Calculated properties

Compound	Case	Method	Tb-O bond length (avg.) [Å]	Tb-N bond length (avg.) [Å]	min. intermol. F-H dist. [Å]	min. intermol. F-C dist. [Å]	min. intermol. N-C dist. [Å]	min. intermol. Tb-F dist. [Å]
solid Tb(bipy)(hfac)3	P-1 molecular crystal, primitive cell of 4 formula units, disorder represented by an ordered model	rev-vdW-DF2	2.354	2.516	2.38	3.01	3.24	4.25